Cs4CuAg3Po4 [I-42m] by PBEsol0 (remark: doubtful: it includes the strain energy of another functional's geometry) -> mixing energy relative to CsAgPo and CsCuPo in the P4/nmm structure 4.936 meV per atom